Simulation summary

Within DFT-r2SCAN, an In atom (bonded to 6 O; to 5 O without the defect; 3.79 Å from the defect) at interstitial H (charge -1; as H on metal; nearest metals In at 1.7 Å, In at 3.0 Å, Ga at 3.1 Å, Ga at 3.3 Å and Ga at 3.6 Å) in amorphous In-Ga-Zn oxide (In:Ga:Zn = 2:3:1) (remark: not checked against measurements; a learned potential made the glass; usually not the lowest form at this charge; without the cell's charged background, about 0.2 eV higher per unit of positive charge; with the core hole its sign may differ) is found to have an initial-state In 1s binding-energy shift (relative to its element's mean in the defect-free film) of -0.14 eV and an initial-state In 1s binding-energy shift (relative to the same atom without the defect) of -0.13 eV.
An In atom (bonded to 4 O; 3.04 Å from the defect) at an O vacancy (charge +2; the missing O was bonded to 3 In and 1 Zn; nearest metals In at 2.3 Å, Zn at 2.4 Å, In at 2.7 Å, In at 2.8 Å and In at 3.0 Å) in amorphous In-Zn oxide (In:Zn = 2:1) was studied in DFT-r2SCAN (remark: not checked against measurements; a learned potential made the glass; includes a lasting rearrangement of the glass; without the cell's charged background, about 0.2 eV higher per unit of positive charge; with the core hole its sign may differ), where its initial-state In 1s binding-energy shift (relative to its element's mean in the defect-free film) equals 0.38 eV and its initial-state In 1s binding-energy shift (relative to the same atom without the defect) equals 0.03 eV.